Relaxed structures from a DFT study of P on Si's site near the interface of SiO2 on Si(001) (model 3)

They can include metastable forms and reference structures, such as a clean host or a free molecule. Learned potentials proposed many of the starting structures, and made any amorphous part.

A periodic cell (H6O69PSi132, charge +1), relaxed in HSE06:
208
Lattice="10.8886 0 0 0 10.8886 0 0.5359 0.1607 30.0152" pbc="T T T"
O 8.298 2.672 0.242
O 2.857 8.196 0.152
Si 4.425 4.095 0.648
Si 1.697 7.09 0.607
Si 1.289 1.272 0.708
Si 9.167 9.082 0.748
Si 3.947 9.299 0.7
Si 7.253 1.551 0.833
Si 9.416 3.756 0.833
Si 7.475 7.364 0.786
Si 2.845 5.404 1.856
Si 2.826 0.036 1.987
Si 8.325 5.498 1.984
Si 0.116 8.187 1.965
Si 5.61 8.193 1.97
Si 5.668 2.755 2.087
Si 8.316 10.812 2.106
Si 0.045 2.606 2.163
Si 1.494 4.076 3.315
Si 4.232 6.753 3.277
Si 4.227 1.368 3.355
Si 6.99 4.152 3.417
Si 9.729 6.775 3.375
Si 1.462 9.549 3.355
Si 6.852 9.559 3.432
Si 9.637 1.262 3.518
Si 2.86 8.142 4.645
Si 2.853 2.733 4.699
Si 0.174 5.421 4.736
Si 5.564 5.459 4.735
Si 8.294 8.151 4.693
Si 5.538 0.03 4.783
Si 8.3 2.725 4.767
Si 0.148 10.837 4.815
Si 1.503 1.367 6.094
Si 6.921 1.386 6.119
Si 4.209 4.087 6.081
Si 9.689 4.067 6.1
Si 1.525 6.803 6.069
Si 6.939 6.814 6.086
Si 4.178 9.505 6.072
Si 9.636 9.487 6.112
Si 8.305 5.432 7.428
Si 0.135 8.136 7.434
Si 5.564 8.175 7.439
Si 2.84 10.876 7.441
Si 0.141 2.708 7.467
Si 5.564 2.743 7.456
Si 2.864 5.45 7.451
Si 8.29 10.889 7.452
Si 4.2 1.367 8.781
Si 9.652 1.354 8.828
Si 1.506 4.075 8.806
Si 6.945 4.089 8.809
Si 4.221 6.813 8.822
Si 9.669 6.778 8.79
Si 1.472 9.517 8.797
Si 6.912 9.543 8.806
Si 8.287 8.145 10.111
Si 5.545 10.925 10.15
Si 2.871 2.721 10.163
Si 8.286 2.724 10.187
Si 5.596 5.449 10.169
Si 11.025 5.42 10.152
Si 2.838 8.179 10.17
Si 11.015 10.869 10.171
Si 1.514 1.348 11.508
Si 6.872 1.393 11.541
Si 4.242 4.082 11.527
Si 9.672 4.085 11.536
Si 1.497 6.769 11.512
Si 6.959 6.812 11.523
Si 9.619 9.49 11.482
Si 4.185 9.584 11.514
Si 11.054 2.704 12.845
Si 10.954 8.087 12.821
Si 5.574 8.219 12.802
Si 8.209 10.835 12.798
Si 2.906 5.446 12.879
Si 8.316 5.451 12.907
Si 2.846 10.921 12.938
Si 5.555 2.77 12.977
Si 9.594 1.31 14.049
Si 1.424 9.437 14.118
Si 1.556 4.051 14.209
Si 4.276 6.888 14.191
Si 6.877 9.522 14.244
Si 6.96 4.16 14.328
Si 9.651 6.793 14.316
Si 4.193 1.407 14.373
Si 10.87 10.749 15.374
Si 8.37 2.673 15.502
Si 2.811 8.171 15.503
Si 11.096 5.391 15.559
Si 5.756 5.757 15.64
Si 8.241 8.185 15.632
Si 3.029 2.969 15.747
Si 5.575 10.9 15.665
O 1.037 0.871 16.113
Si 10.095 3.655 16.747
Si 7.26 1.158 16.907
Si 4.204 4.626 16.85
Si 1.78 6.558 16.867
Si 3.996 9.626 16.875
Si 9.383 9.754 16.884
Si 0.798 2.017 17.229
O 2.314 2.606 17.231
Si 6.896 7.129 17.253
O 3.002 5.608 17.403
O 8.335 10.91 17.412
H 3.084 10.559 17.591
O 5.009 4.014 18.125
H 9.674 4.052 18.102
O 6.753 2.015 18.201
O 1.052 7.202 18.171
O 9.979 8.992 18.208
Si 5.36 8.535 18.382
O 11.158 1.26 18.558
Si 6.301 3.414 18.871
O 7.54 4.468 18.921
Si 10.607 7.679 18.928
O 9.544 6.446 18.953
Si 7.972 6.03 19.134
O 5.961 9.82 19.235
O 4.766 7.519 19.54
Si 10.9 1.247 20.144
O 5.825 3.126 20.373
O 11.049 8.13 20.419
O 9.319 1.185 20.543
O 0.657 2.599 20.709
O 7.714 6.335 20.729
Si 5.637 10.398 20.715
O 0.687 10.777 20.728
O 4.662 0.791 20.768
O 3.249 2.951 21.055
Si 4.56 7.673 21.141
Si 4.718 2.34 21.233
O 1.587 4.959 21.416
Si 10.931 9.434 21.362
O 7.03 10.867 21.362
O 3.04 7.259 21.496
O 4.904 9.208 21.543
Si 8.583 0.223 21.625
Si 1.773 3.341 21.59
O 9.351 9.691 21.623
O 5.526 6.71 22.004
Si 7.021 6.138 22.18
Si 2.317 6.077 22.321
O 6.99 4.585 22.661
O 5.241 2.52 22.761
O 0.779 9.17 22.769
O 8.71 0.881 23.092
O 1.505 2.841 23.101
O 3.456 5.258 23.133
O 1.317 6.699 23.422
O 7.734 6.989 23.376
Si 6.214 3.507 23.593
H 1.965 3.262 23.829
Si 0.673 8.081 23.945
O 10.032 7.802 24.318
O 7.227 2.578 24.448
Si 8.096 1.222 24.523
O 5.33 4.338 24.67
Si 3.929 5.122 24.651
Si 8.596 7.248 24.715
O 7.16 10.863 25.055
O 4.092 6.577 25.325
O 1.415 8.629 25.256
O 2.76 4.235 25.354
O 9.343 1.444 25.524
O 8.737 5.85 25.535
O 7.945 8.397 25.699
O 5.433 8.848 25.859
H 2.894 10.566 25.934
Si 6.873 9.566 25.96
O 0.813 2.649 26.195
Si 4.542 7.617 26.469
Si 2.162 9.404 26.45
Si 10.192 2.226 26.642
Si 2.087 3.532 26.634
O 9.405 3.613 26.964
Si 9.03 5.194 26.982
O 3.234 8.337 27.094
O 3.222 2.572 27.294
O 5.448 4.047 27.445
O 5.407 6.753 27.547
O 1.088 9.927 27.547
O 6.901 10.222 27.533
O 1.7 4.685 27.684
O 10.277 6.008 27.651
O 5.41 1.339 27.816
O 10.353 1.169 27.869
O 7.679 5.373 27.854
Si 4.62 2.798 28.039
Si 6.097 5.397 28.116
P 6.16 0.208 28.554
Si 0.621 5.492 28.573
Si 11.031 10.749 28.566
O 9.915 9.742 29.188
O 1.423 6.688 29.302
O 5.161 10.222 29.311
H 7.703 7.298 29.371
O 7.174 0.861 29.482
O 4.451 3.073 29.611
O 10.87 4.452 29.618
H 2.379 2.364 29.738
O 5.81 5.304 29.711
O 0.98 0.324 29.862

A periodic cell (H6O69PSi132, net moment 1 μB), relaxed in HSE06:
208
Lattice="10.8886 0 0 0 10.8886 0 0.5359 0.1607 30.0152" pbc="T T T"
O 2.649 8.276 0.043
O 8.366 2.769 0.302
Si 3.661 9.518 0.32
Si 4.425 4.129 0.619
Si 1.614 7.118 0.582
Si 1.27 1.361 0.718
Si 7.227 1.654 0.764
Si 7.609 7.309 0.834
Si 9.18 9.116 0.766
Si 9.504 3.796 0.878
O 5.065 8.972 0.883
Si 2.847 5.454 1.822
Si 2.796 0.093 1.936
Si 0.107 8.221 2.002
Si 5.694 2.825 2.088
Si 8.429 5.499 2.052
Si 5.81 8.114 2.067
Si 8.269 10.871 2.054
Si 0.075 2.642 2.221
Si 4.256 1.391 3.306
Si 1.542 4.119 3.326
Si 4.257 6.773 3.266
Si 1.492 9.586 3.339
Si 7.014 4.189 3.436
Si 9.774 6.812 3.441
Si 9.625 1.265 3.497
Si 6.941 9.581 3.488
Si 2.894 8.178 4.631
Si 2.897 2.749 4.685
Si 5.591 5.498 4.744
Si 5.562 0.059 4.764
Si 8.315 2.74 4.765
Si 0.223 5.443 4.765
Si 8.354 8.181 4.757
Si 0.166 10.864 4.799
Si 1.524 1.396 6.077
Si 6.938 1.407 6.119
Si 4.245 4.105 6.08
Si 9.71 4.084 6.098
Si 1.571 6.838 6.076
Si 6.959 6.847 6.106
Si 4.207 9.538 6.063
Si 9.692 9.521 6.143
Si 8.327 5.45 7.429
Si 5.584 8.209 7.446
Si 2.86 10.902 7.429
Si 0.165 2.729 7.463
Si 5.592 2.763 7.461
Si 2.9 5.471 7.45
Si 0.179 8.159 7.451
Si 8.313 10.915 7.456
Si 4.219 1.388 8.776
Si 9.675 1.378 8.829
Si 1.53 4.098 8.8
Si 6.971 4.108 8.813
Si 4.248 6.836 8.825
Si 9.695 6.798 8.788
Si 1.508 9.543 8.805
Si 6.936 9.569 8.81
Si 5.563 0.059 10.149
Si 11.046 5.437 10.149
Si 8.308 8.164 10.109
Si 2.89 2.74 10.158
Si 8.309 2.744 10.19
Si 5.62 5.469 10.17
Si 2.865 8.198 10.175
Si 11.036 10.889 10.17
Si 1.533 1.368 11.504
Si 6.891 1.412 11.54
Si 4.261 4.101 11.523
Si 9.693 4.104 11.535
Si 1.515 6.787 11.51
Si 6.981 6.83 11.523
Si 9.639 9.508 11.479
Si 4.209 9.603 11.515
Si 11.071 2.719 12.842
Si 10.968 8.101 12.818
Si 5.592 8.233 12.8
Si 8.226 10.849 12.794
Si 2.921 5.46 12.875
Si 8.334 5.466 12.905
Si 2.862 10.937 12.934
Si 5.571 2.786 12.973
Si 9.609 1.325 14.045
Si 1.439 9.451 14.112
Si 1.571 4.064 14.205
Si 4.289 6.904 14.185
Si 6.894 9.533 14.239
Si 6.975 4.174 14.323
Si 9.665 6.807 14.314
Si 4.208 1.422 14.367
Si 10.882 10.76 15.367
Si 8.383 2.685 15.499
Si 2.82 8.184 15.498
Si 11.108 5.401 15.555
Si 5.766 5.768 15.631
Si 8.25 8.193 15.63
Si 3.038 2.979 15.742
Si 5.587 10.911 15.654
O 1.051 0.881 16.104
Si 10.109 3.664 16.744
Si 4.212 4.638 16.838
Si 7.27 1.164 16.896
Si 1.789 6.569 16.862
Si 4.008 9.639 16.865
Si 9.393 9.761 16.876
Si 0.81 2.022 17.224
O 2.326 2.614 17.227
Si 6.899 7.133 17.248
O 3.012 5.62 17.394
O 8.346 10.918 17.403
H 3.099 10.573 17.582
O 5.016 4.022 18.11
H 9.692 4.06 18.1
O 6.751 2.015 18.187
O 1.055 7.205 18.167
O 9.987 8.995 18.198
Si 5.358 8.536 18.374
O 11.166 1.255 18.544
Si 6.299 3.411 18.861
O 7.543 4.459 18.907
O 9.542 6.449 18.941
Si 10.607 7.681 18.923
Si 7.971 6.024 19.123
O 5.965 9.813 19.231
O 4.737 7.524 19.518
Si 10.888 1.247 20.13
O 5.808 3.112 20.353
O 11.043 8.133 20.411
O 9.302 1.181 20.505
O 4.639 0.78 20.739
O 0.635 2.606 20.688
O 7.702 6.323 20.711
Si 5.625 10.393 20.709
O 0.672 10.779 20.72
O 3.226 2.949 21.017
Si 4.538 7.663 21.125
Si 4.691 2.329 21.208
O 1.559 4.957 21.414
Si 10.912 9.437 21.356
O 7.012 10.881 21.353
O 3.02 7.248 21.485
O 4.893 9.196 21.528
Si 8.57 0.231 21.606
Si 1.756 3.34 21.576
O 9.328 9.693 21.588
O 5.502 6.682 21.962
Si 6.995 6.111 22.159
Si 2.295 6.073 22.324
O 6.959 4.553 22.618
O 5.205 2.502 22.735
O 0.749 9.174 22.764
O 8.725 0.899 23.059
O 1.496 2.81 23.075
O 3.425 5.234 23.122
O 7.701 6.956 23.348
O 1.304 6.713 23.42
Si 6.189 3.482 23.568
H 1.946 3.209 23.824
Si 0.63 8.084 23.945
O 9.984 7.783 24.267
O 7.205 2.552 24.406
Si 8.068 1.19 24.494
O 5.309 4.318 24.637
Si 3.884 5.06 24.646
Si 8.55 7.235 24.696
O 7.132 10.813 24.938
O 2.73 4.126 25.307
O 3.986 6.497 25.348
O 1.328 8.651 25.265
O 9.302 1.424 25.51
O 8.715 5.837 25.511
O 5.361 8.761 25.601
O 7.883 8.377 25.65
H 2.847 10.589 25.835
Si 6.766 9.535 25.866
O 0.768 2.627 26.212
Si 4.497 7.62 26.386
Si 2.137 9.446 26.416
Si 10.136 2.213 26.637
Si 2.055 3.504 26.636
O 9.347 3.602 26.943
Si 8.972 5.183 26.969
O 3.212 8.368 27.02
O 3.178 2.579 27.345
O 5.316 4.152 27.405
O 6.654 10.132 27.392
O 5.396 6.833 27.495
O 1.105 9.998 27.537
O 1.655 4.728 27.603
O 5.523 1.474 27.717
O 10.208 5.986 27.665
O 7.613 5.378 27.814
O 10.28 1.164 27.869
Si 4.632 2.811 28.013
Si 6.029 5.456 28.079
Si 0.59 5.492 28.545
P 6.055 0.179 28.554
Si 11.03 10.786 28.567
O 4.605 10.388 28.89
O 9.97 9.734 29.204
O 1.354 6.705 29.28
H 7.729 7.23 29.451
O 4.474 3.099 29.597
O 10.933 4.443 29.627
O 5.766 5.372 29.68
O 0.971 0.426 29.843
H 2.376 2.48 29.785

A periodic cell (H6O69PSi132, charge -1), relaxed in HSE06:
208
Lattice="10.8886 0 0 0 10.8886 0 0.5359 0.1607 30.0152" pbc="T T T"
O 2.609 8.278 0.086
Si 7.266 1.746 0.332
O 8.453 2.933 0.3
Si 3.632 9.508 0.328
Si 1.582 7.115 0.599
Si 1.268 1.363 0.738
Si 4.441 4.101 0.652
Si 9.146 9.165 0.793
Si 9.593 3.877 0.93
Si 7.617 7.322 0.855
O 5.035 8.939 0.87
Si 2.843 5.447 1.826
Si 2.813 0.108 1.947
Si 8.165 0.103 1.933
Si 5.791 2.749 1.994
Si 0.078 8.24 2.011
Si 8.454 5.534 2.091
Si 5.804 8.126 2.069
Si 0.091 2.642 2.262
Si 4.295 1.431 3.278
Si 1.554 4.123 3.348
Si 4.253 6.777 3.264
Si 1.492 9.595 3.333
Si 7.005 4.165 3.394
Si 6.964 9.632 3.437
Si 9.576 1.246 3.454
Si 9.773 6.848 3.479
Si 2.892 8.185 4.627
Si 5.567 0.07 4.74
Si 2.917 2.749 4.682
Si 8.314 2.745 4.744
Si 5.601 5.489 4.717
Si 0.225 5.453 4.774
Si 8.335 8.219 4.751
Si 0.145 10.878 4.771
Si 4.212 9.551 6.048
Si 1.516 1.402 6.057
Si 6.939 1.416 6.105
Si 4.255 4.112 6.073
Si 9.704 4.086 6.088
Si 1.574 6.848 6.079
Si 6.953 6.854 6.087
Si 9.688 9.538 6.138
Si 2.907 5.476 7.444
Si 8.323 5.459 7.416
Si 0.175 8.169 7.445
Si 5.58 8.215 7.433
Si 2.854 10.909 7.413
Si 8.311 0.041 7.451
Si 0.163 2.735 7.452
Si 5.596 2.768 7.455
Si 4.216 1.392 8.764
Si 9.674 1.388 8.825
Si 1.53 4.103 8.789
Si 6.973 4.115 8.806
Si 4.249 6.844 8.82
Si 9.692 6.803 8.778
Si 1.507 9.55 8.797
Si 6.934 9.575 8.799
Si 5.56 0.063 10.14
Si 2.889 2.744 10.149
Si 11.045 5.442 10.139
Si 8.306 8.169 10.101
Si 8.308 2.751 10.187
Si 5.62 5.474 10.164
Si 2.862 8.203 10.168
Si 11.036 10.896 10.163
Si 1.533 1.373 11.499
Si 6.888 1.415 11.534
Si 4.26 4.105 11.516
Si 9.694 4.109 11.53
Si 1.513 6.79 11.504
Si 6.981 6.834 11.517
Si 9.639 9.511 11.472
Si 4.207 9.608 11.509
Si 11.07 2.723 12.837
Si 10.967 8.105 12.813
Si 5.591 8.236 12.795
Si 8.225 10.852 12.789
Si 2.92 5.463 12.87
Si 8.333 5.47 12.9
Si 2.861 10.941 12.929
Si 5.568 2.788 12.969
Si 9.61 1.327 14.041
Si 1.438 9.455 14.108
Si 1.57 4.066 14.201
Si 4.288 6.906 14.181
Si 6.892 9.535 14.236
Si 6.974 4.176 14.317
Si 9.664 6.809 14.311
Si 4.205 1.424 14.365
Si 10.879 10.76 15.364
Si 8.38 2.686 15.495
Si 2.818 8.186 15.496
Si 11.107 5.402 15.552
Si 5.764 5.768 15.629
Si 8.245 8.192 15.629
Si 3.034 2.98 15.741
Si 5.586 10.911 15.652
O 1.046 0.873 16.118
Si 10.106 3.664 16.741
Si 4.211 4.638 16.834
Si 7.269 1.164 16.892
Si 1.787 6.57 16.857
Si 4.01 9.636 16.867
Si 9.389 9.76 16.871
Si 0.805 2.023 17.229
O 2.321 2.615 17.229
Si 6.898 7.13 17.251
O 3.011 5.621 17.394
O 8.346 10.919 17.403
H 3.103 10.569 17.589
O 5.014 4.023 18.109
H 9.689 4.061 18.098
O 6.75 2.015 18.185
O 1.053 7.204 18.164
O 9.985 8.995 18.196
Si 5.359 8.531 18.378
O 11.161 1.264 18.555
Si 6.296 3.41 18.86
O 7.541 4.457 18.912
O 9.541 6.449 18.944
Si 10.606 7.681 18.921
Si 7.97 6.023 19.131
O 5.967 9.808 19.236
O 4.742 7.518 19.524
Si 10.886 1.248 20.141
O 5.801 3.108 20.35
O 11.046 8.133 20.408
O 9.301 1.181 20.521
O 4.638 0.774 20.74
O 0.634 2.606 20.7
O 7.709 6.314 20.721
Si 5.627 10.388 20.714
O 0.67 10.777 20.725
O 3.224 2.943 21.021
Si 4.545 7.654 21.133
Si 4.689 2.324 21.211
O 1.557 4.955 21.426
Si 10.912 9.431 21.36
O 7.012 10.879 21.357
O 3.028 7.237 21.49
O 4.896 9.19 21.532
Si 8.57 0.224 21.62
Si 1.757 3.337 21.59
O 9.326 9.685 21.584
O 5.513 6.677 21.968
Si 7.004 6.098 22.172
Si 2.302 6.066 22.338
O 6.962 4.536 22.617
O 5.208 2.49 22.734
O 0.748 9.165 22.765
O 8.728 0.878 23.076
O 1.499 2.801 23.083
O 3.431 5.215 23.119
O 1.317 6.715 23.432
O 7.71 6.932 23.365
Si 6.194 3.466 23.574
H 1.942 3.193 23.842
Si 0.633 8.084 23.958
O 9.986 7.774 24.265
O 7.207 2.531 24.405
Si 8.069 1.167 24.515
O 5.315 4.306 24.636
Si 3.884 5.038 24.65
Si 8.559 7.22 24.719
O 7.132 10.79 24.945
O 2.734 4.094 25.295
O 3.975 6.477 25.339
O 1.323 8.665 25.272
O 9.303 1.411 25.522
O 8.741 5.828 25.533
O 5.364 8.72 25.587
O 7.886 8.365 25.659
Si 6.755 9.515 25.884
H 2.864 10.574 25.852
O 0.762 2.631 26.207
Si 4.495 7.591 26.387
Si 2.146 9.438 26.437
Si 2.051 3.504 26.642
Si 10.139 2.202 26.655
O 9.347 3.588 26.954
Si 8.972 5.167 27
O 3.208 8.338 27.012
O 3.16 2.582 27.363
O 5.32 4.108 27.416
O 6.612 10.103 27.396
O 5.384 6.792 27.487
O 1.651 4.76 27.564
O 1.119 9.991 27.556
O 5.456 1.416 27.743
O 10.196 5.965 27.713
O 7.6 5.365 27.812
O 10.308 1.152 27.873
Si 4.619 2.78 28.046
Si 6.018 5.42 28.093
Si 0.623 5.52 28.555
Si 11.038 10.773 28.593
P 5.978 11.001 28.593
O 4.504 10.314 28.853
O 1.379 6.764 29.236
O 9.982 9.713 29.21
H 7.745 7.209 29.475
O 4.434 3.101 29.616
O 11.081 4.503 29.706
O 5.751 5.355 29.687
H 2.35 2.477 29.788
O 0.968 0.419 29.87

A periodic cell (H6O69PSi132, charge -1), relaxed in HSE06:
208
Lattice="10.8886 0 0 0 10.8886 0 0.5359 0.1607 30.0152" pbc="T T T"
O 2.806 8.228 0.136
Si 1.611 7.2 0.646
Si 1.307 1.256 0.698
Si 9.223 3.726 0.666
Si 4.321 4.511 0.749
Si 3.953 9.3 0.657
Si 7.464 7.425 0.829
Si 9.038 9.249 0.839
Si 5.564 2.832 1.873
Si 8.3 5.496 1.937
Si 2.824 0.014 1.976
Si 8.047 0.155 2.015
Si 10.786 2.568 2.035
Si 2.744 5.629 2.019
Si 5.578 8.214 1.995
Si 10.906 8.296 1.961
Si 1.396 4.056 3.23
Si 4.242 1.396 3.253
Si 6.957 4.098 3.301
Si 9.715 6.768 3.334
Si 9.567 1.194 3.446
Si 4.23 6.843 3.378
Si 1.456 9.555 3.358
Si 6.894 9.58 3.392
Si 2.82 2.729 4.602
Si 5.542 0.044 4.713
Si 8.287 2.709 4.689
Si 0.151 5.415 4.702
Si 5.568 5.419 4.687
Si 8.267 8.127 4.657
Si 2.848 8.199 4.7
Si 0.133 10.856 4.778
Si 1.497 1.375 6.047
Si 4.176 4.075 6.017
Si 9.647 4.069 6.048
Si 1.505 6.8 6.045
Si 6.91 1.392 6.064
Si 6.929 6.787 6.054
Si 9.622 9.478 6.058
Si 4.178 9.572 6.067
Si 5.543 2.74 7.402
Si 11.012 2.717 7.41
Si 2.855 5.445 7.41
Si 8.29 5.426 7.407
Si 11.002 8.138 7.4
Si 5.556 8.179 7.391
Si 2.828 10.911 7.43
Si 8.277 10.887 7.399
Si 9.644 1.35 8.776
Si 4.199 1.38 8.762
Si 1.493 4.073 8.763
Si 6.927 4.079 8.769
Si 4.214 6.814 8.776
Si 9.659 6.777 8.761
Si 1.462 9.519 8.757
Si 6.91 9.539 8.764
Si 2.863 2.729 10.132
Si 8.278 2.715 10.143
Si 5.589 5.45 10.128
Si 11.022 5.421 10.118
Si 8.283 8.147 10.081
Si 2.831 8.178 10.127
Si 5.547 10.921 10.116
Si 11.007 10.87 10.131
Si 1.51 1.345 11.469
Si 6.878 1.385 11.511
Si 4.239 4.088 11.494
Si 9.666 4.078 11.492
Si 1.496 6.77 11.478
Si 6.956 6.807 11.486
Si 9.62 9.49 11.452
Si 4.183 9.578 11.475
Si 11.052 2.702 12.805
Si 2.908 5.451 12.846
Si 10.958 8.09 12.793
Si 5.573 8.213 12.766
Si 8.219 10.834 12.776
Si 5.557 2.767 12.939
Si 8.316 5.445 12.868
Si 2.846 10.917 12.898
Si 9.61 1.308 14.03
Si 1.433 9.439 14.095
Si 1.559 4.048 14.166
Si 4.282 6.885 14.163
Si 6.878 9.513 14.207
Si 4.197 1.398 14.333
Si 6.964 4.154 14.294
Si 9.653 6.785 14.278
Si 10.876 10.742 15.359
Si 8.374 2.669 15.475
Si 11.103 5.384 15.522
Si 2.826 8.173 15.478
Si 5.761 5.748 15.613
Si 8.234 8.168 15.594
Si 5.578 10.891 15.63
Si 3.037 2.968 15.698
O 1.028 0.819 16.174
Si 10.106 3.646 16.712
Si 4.215 4.611 16.819
Si 1.796 6.548 16.822
Si 9.376 9.732 16.839
Si 7.264 1.144 16.871
Si 4.015 9.619 16.863
Si 0.813 2.022 17.23
O 2.329 2.609 17.187
Si 6.899 7.118 17.226
O 3.01 5.593 17.368
O 8.342 10.898 17.378
H 3.105 10.552 17.579
O 5.005 3.986 18.101
H 9.699 4.045 18.07
O 1.069 7.196 18.125
O 6.744 1.986 18.171
O 9.985 8.976 18.162
Si 5.382 8.53 18.375
O 11.211 1.363 18.618
Si 6.304 3.389 18.839
O 7.549 4.438 18.843
O 9.564 6.423 18.88
Si 10.618 7.663 18.878
Si 7.994 5.996 19.075
O 6.003 9.803 19.233
O 4.779 7.516 19.529
Si 10.962 1.256 20.2
O 5.863 3.113 20.352
O 11.062 8.105 20.366
O 9.378 1.187 20.582
O 7.765 6.268 20.671
Si 5.701 10.375 20.723
O 0.731 10.741 20.69
O 4.731 0.771 20.781
O 0.73 2.557 20.861
O 3.323 2.916 21.102
Si 4.617 7.646 21.141
Si 4.798 2.317 21.26
Si 10.971 9.399 21.327
O 7.094 10.851 21.359
O 3.111 7.219 21.528
O 4.97 9.18 21.543
O 1.699 4.915 21.553
O 9.397 9.667 21.598
Si 8.644 0.205 21.655
Si 1.875 3.299 21.712
O 5.608 6.675 21.956
Si 7.094 6.084 22.139
Si 2.435 6.057 22.429
O 7.05 4.539 22.631
O 0.838 9.12 22.712
O 5.343 2.491 22.774
O 8.792 0.831 23.121
O 1.679 2.788 23.225
O 3.596 5.31 23.26
O 7.851 6.931 23.29
O 1.417 6.703 23.49
Si 6.311 3.481 23.621
Si 0.733 8.088 23.945
H 2.106 3.248 23.954
O 10.094 7.779 24.283
O 7.351 2.565 24.444
Si 8.236 1.217 24.578
O 5.454 4.313 24.709
Si 8.657 7.204 24.668
Si 4.071 5.138 24.791
O 1.457 8.722 25.213
O 7.34 10.879 25.161
O 2.872 4.238 25.425
O 9.537 1.515 25.482
O 8.798 5.814 25.494
O 4.262 6.59 25.461
O 7.957 8.332 25.59
O 5.469 8.974 25.706
Si 6.965 9.542 25.998
H 2.824 10.71 25.954
O 0.975 2.629 26.338
Si 2.158 9.499 26.443
Si 4.639 7.799 26.476
Si 10.303 2.264 26.69
Si 2.246 3.544 26.752
O 9.479 3.647 26.957
Si 9.051 5.221 26.985
O 3.278 8.466 27.039
O 3.483 2.691 27.409
O 5.156 4.697 27.454
O 1.021 9.912 27.514
O 10.304 6.042 27.635
O 7.051 9.929 27.565
O 1.744 4.731 27.709
O 5.606 7.212 27.65
O 7.677 5.457 27.816
O 10.366 1.19 27.904
Si 6.131 5.772 28.198
Si 4.676 3.382 28.282
Si 0.627 5.503 28.585
Si 11.02 10.743 28.587
O 6.052 2.647 28.686
O 9.912 9.767 29.239
P 6.901 10.08 29.157
O 7.361 0.708 29.299
O 1.39 6.691 29.359
H 7.813 7.293 29.407
O 5.273 10.147 29.352
O 3.961 3.868 29.645
O 10.828 4.434 29.567
O 1.062 0.289 29.817
H 2.51 2.298 29.755
O 5.875 5.604 29.803
Si 7.126 2.218 29.902
O 8.549 3.063 29.878
